Computed values

* the reaction Mo(NH3)Br2* → Mo(NH3)Br* + Br* on Mo/N-terminated β-Mo2N(001): rev-vdW-DF2 d(Mo–Br) at the transition state for the bond being cleaved 3.07 Å, transition-state imaginary-mode wavenumber with immobile slab atoms, sign dropped 70 1/cm, Q_ads^TS (Bader, net) -0.49 e, zero-point vibrational energy correction to the forward reaction barrier -0.02 eV
* free pair of neutral helium and iridium atoms, lowest electronic state found, relative to the separate atoms: scalar-relativistic r2SCAN (remark: not checked against measurements) interaction energy at a separation of 0.35 Å 694.8 eV, interaction energy at a separation of 0.4 Å 489.6 eV, interaction energy at a separation of 0.45 Å 351.1 eV, interaction energy at a separation of 0.5 Å 255.6 eV
* fluorinated monoclinic HfO2(001), with 7.6 bridging F per nm², surface O atom (bonded to 4 Hf; 2.5 Å below the surface's top heavy atom; one of 8 alike): HSE06 ΔSCF on r2SCAN+rVV10 geometries (remark: its lab check passed, but had no case like this; one of several forms of this termination; the surface is metastable, as it has a lower form) oxygen 1s ionisation energy referred to the vacuum level and calibrated against one measured line 536.91 eV, O 1s binding energy shift relative to the substrate peak 0.43 eV
* reaction Ru(CH2CHCH2)2(cod)(g) + 3 CH3CH(CH3)OH(g) → Ru(s) + 3 CH3C(CH3)O(g) + 14/3 CH3CHCH2(g), cod: 1,5-cyclooctadiene: r2SCAN+rVV10//rev-vdW-DF2 (remark: this method missed its lab check, putting depositions too far uphill) ΔE_el for the reaction 1.11 eV, reaction free energy at 200 °C with each gas at 1 bar -3.22 eV, reaction free energy at 300 °C with each gas at 1 bar -4.03 eV, reaction free energy at 400 °C with each gas at 1 bar -4.84 eV
* bare Co(0001), surface Co atom (bonded to 9 Co, and to C of the adsorbate; level with the adsorbate-free surface's top heavy atom) beside reacted thiophene (rearranged), coverage 1.19 per nm²: r2SCAN ΔSCF on r2SCAN+rVV10 geometries (remark: its lab check passed, but had no case like this; other products may be lower; about the mean of a spin-split line) Co 2p3/2 binding energy shift relative to the substrate peak 0.00 eV, ΔBE_initial(Co 2p3/2) vs. substrate peak -0.06 eV, relaxation contribution to the Co 2p3/2 chemical shift with respect to the substrate peak 0.06 eV
* amorphous In-Ga-Zn-O (In:Ga:Zn = 1:3:6), O atom (neighbours Zn at 1.90 Å (which has 4 O), Zn at 1.92 Å (4 O), Zn at 1.92 Å (3 O), Zn at 2.08 Å (3 O); 2.48 Å from the defect) with the most spin in its sphere at an O vacancy holding two H (charge +1; as two H on metals; the missing O was bonded to 4 Zn; nearest metals Zn at 1.8 Å, Zn at 2.1 Å, Zn at 2.5 Å, Zn at 2.8 Å and Ga at 3.4 Å): HSE06 on r2SCAN geometries (remark: a learned potential made the glass; the structure isn't a minimum in HSE06; this form is never the stable one in HSE06) s-projected atomic spin population (PAW sphere) 0.004 electrons, on-site p spin magnetisation within the PAW radius 0.252 electrons
* beta-gallia [C2/m], oxygen vacancy defect (Vac_O), charge +2, on the Ga site with 4 O at 1.84 to 1.87 Å and the O site with 4 Ga at 1.87 to 2.08 Å, atom: Ga with 5 O at 1.85 to 2.04 Å, 2.2 Å from the defect: r²SCAN Ga Bader charge q (ground state) 1.95 e, Bader charge difference Δq of Ga (defective minus pristine crystal) -0.05 e
* rutile tin(IV) oxide, gallium-for-tin substitution (Ga_Sn), charge 0, spin 1/2, about C2v symmetry, nucleus: Sn with 6 O at 2.05 to 2.08 Å, 4.19 Å from the atom with the most spin, mean of 4 alike: HSE06 Voronoi spin population of the atom 0.000 electrons
* the gas-phase reaction CdF2 → CdF + F: a collision-limit estimate on ωB97M(2)//PBE0-D3(BJ) (remark: not checked against measurements) upper-limit estimate of log10(k_∞ / s⁻¹) at T = 200 °C -30.0, upper-limit estimate of log10(k_∞ / s⁻¹) at T = 300 °C -21.8, upper-limit estimate of log10(k_∞ / s⁻¹) at T = 400 °C -16.0
* gaseous ZrCl2(OtBu), name: (tert-butoxo)dichlorozirconium: PBE0-D3(BJ)//ωB97X-D3(BJ) (remark: not checked against measurements) IP_vert 7.17 eV, IP_ad 6.89 eV, VEA 0.71 eV, adiabatic electron affinity (AEA) 0.78 eV, anion vertical electron detachment energy (VEDE) 0.85 eV
* H-terminated Si(111) (one H per surface Si atom), band of the skeletal bend at N bonded to two C and Hf (mixed with the skeletal bend at Hf bonded to three N and Si; 3 modes per cell) at the reacting site after the step Si-H* + Hf(NEtMe)4 → Si-Hf(NEtMe)3* + HNEtMe, 1.2 nm² cell: rev-vdW-DF2 (remark: not checked against measurements; the product may have lower forms) IR intensity per cell with the field normal to the surface 7.6 km/mol
* Ta (elemental tantalum) [Im-3m], freestanding 3.04-nm-thick (110)-oriented thin film, 13 atomic layers: r²SCAN (remark: a lower magnetic state may have been missed) N(E_F) 1.18 states/(eV atom)
* Si dangling bond bonded to two O atoms and one Si atom near the interface between SiO2 and Si(110), 1.4 Å into the amorphous SiO2 from interface 1, total charge +1, reaction: Si-H + H in a bond of the channel → bare Si + H2: r²SCAN (remark: one path at one site in one model; only H's modes are counted; the same calculation in HSE06 missed its lab check) change in forward barrier height due to zero-point energy, for hydrogen -0.133 eV, zero-point energy contribution to the forward reaction barrier for deuterium -0.094 eV, ΔZPE of the reverse barrier with hydrogen -0.091 eV, zero-point energy correction to the reverse barrier for deuterium -0.064 eV, ZPE(final state) − ZPE(initial state), H isotope -0.043 eV, ΔZPE of reaction for D -0.030 eV
* scission of surface-bound CHCHCCCHO into surface-bound CCCHO and C2H2 on Mo(321): rev-vdW-DF2 breaking C–C bond length in the transition state 1.97 Å, transition-state imaginary-mode wavenumber with immobile slab atoms, sign dropped 252 1/cm, Q_ads^TS (Bader, net) -2.81 e, zero-point vibrational energy correction to the forward reaction barrier -0.06 eV
* *OC(O)CFO → *OC(O)CO + *F over Cu(111): RPBE//rev-vdW-DF2 activation energy (E_a) relative to the adsorbed reactant state 1.55 eV
* Al(CH3)2Cp adsorbed on Al/Sc-terminated Al3Sc(111): detailed balance with unit sticking on r2SCAN+rVV10//rev-vdW-DF2 (remark: the same calculation in rev-vdW-DF2 missed its lab check on binding energies) log10 k_des(200 °C) in s⁻¹ 3.7, log10 k_des(300 °C) in s⁻¹ 6.2, log10 k_des(400 °C) in s⁻¹ 8.0
* (101)-oriented α-cristobalite SiO2 with a single-silanol surface concentration of 4.9 × 10¹⁴ cm⁻², W atom (bonded to O and 4 F, and to O of the surface) of intact adsorbed WOF4, coverage 0.61 per nm²: PBEsol ΔSCF on r2SCAN+rVV10 geometries (remark: its lab check passed, but had no case like this; its calibration, in a metal, may not carry over; less sure, as electrons probably drifted into a level that the hole pulls down; functionals disagree widely; less sure for a transition metal in a compound) W 4f7/2 BE (vs. E_vac of the adsorbate-free surface, one-point calibration to experiment) 42.86 eV
* 3C-carborundum [F-43m], magnesium at an interstitial site (Mg_i), charge +2: r²SCAN on-site IFC of Mg (isotropic) 30.1 eV/Å²
* amorphous indium gallium oxide with an atomic In:Ga ratio of 1:5, O atom (bonded to 1 In and 3 Ga; 2.71 Å from the defect) at an O vacancy (charge +2; the missing O was bonded to 3 Ga; nearest metals Ga at 2.0 Å, Ga at 2.1 Å, Ga at 2.5 Å, In at 3.0 Å and Ga at 3.3 Å): r²SCAN (remark: such values missed their lab check; a learned potential made the glass) ¹⁷O quadrupole coupling constant (C_Q) -1.57 MHz, EFG asymmetry parameter η 0.43
* CH3C(O)N/Ni(111) adsorption system: r2SCAN+rVV10//rev-vdW-DF2 (remark: the same calculation in rev-vdW-DF2 missed its lab check) formation energy w.r.t. CH4(g) + NH3(g) + H2O(g) + H2(g) 2.03 eV
* monoclinic (P21/c) HfO2 with Sr on 6.25% of the cation sites and compensating vacancies on 3.12% of the O sites, clamped to the polar phase's (111) plane at +2% biaxial strain, in its own lowest orientation, one quasi-random Hf30Sr2O62 cell: r2SCAN+rVV10 mean Born charge of strontium 2.64 e, mean Born charge of hafnium 5.10 e, mean Born charge of oxygen -2.55 e
* gas-phase electron-impact dissociative ionization VOBr + e⁻ → Br⁺ + VO + 2e⁻: PBE0-D3(BJ)//ωB97X-D3(BJ) (remark: not checked against measurements) E_th (thermochemical, 0 K) 15.45 eV
* interstitial H in amorphous In-Ga-Zn oxide (In:Ga:Zn = 1:3:2), mean over samples: DD-PBE0 + transition-state theory with r2SCAN prefactors (remark: a learned potential made the glass; the activation energy is too high, to judge by measurements) base-10 logarithm of the defect diffusivity in cm²/s at 100 °C, Fermi energy at the conduction band edge, with trapping at charge -1 -23.3, base-10 logarithm of the defect diffusivity in cm²/s at 200 °C, Fermi energy at the conduction band edge, with trapping at charge -1 -18.6, base-10 logarithm of the defect diffusivity in cm²/s at 300 °C, Fermi energy at the conduction band edge, with trapping at charge -1 -15.5, base-10 logarithm of the defect diffusivity in cm²/s at 400 °C, Fermi energy at the conduction band edge, with trapping at charge -1 -13.4
* SrTiO3 crystallized in a perovskite lattice, (110) film clamped to the lattice of SrIrO3, space group Cc, pseudocubic axes a ≤ b: PBEsol (remark: the same calculation in r2SCAN+rVV10 missed its lab check; the cell is polar, so this may be a frozen ferroelectric's response; r2SCAN+rVV10 missed a lab check of how strain shifts anatase's soft mode; omits the quantum motion that keeps real SrTiO3 non-polar) soft-mode frequency along the a axis 47 1/cm, b-axis soft-mode frequency 47 1/cm, soft TO mode frequency for E ∥ c 34 1/cm, a-axis soft-mode contribution normalized to the a-axis ionic dielectric constant 0.14, soft-mode fraction of the ionic dielectric tensor component ε_ion,bb 0.14, fraction of the c-axis ionic permittivity due to the soft mode 0.25